Calculations on an Al atom (in C4H10Al; bonded to 2 C, and to 2 Si of the surface) of reacted AlEt3 (split into C4H10Al (on Si) and C2H5 (on Si)) on clean (100) surface of silicon with p(2×2) ordering of buckled dimers (surface coverage 0.85 nm⁻²) with HSE06 ΔSCF on r2SCAN+rVV10 geometries (remark: not checked against measurements; other products may be lower) yield an Al 2p3/2 binding energy shift with respect to Al bound to 3 C in gas-phase triethylaluminum of -1.77 eV.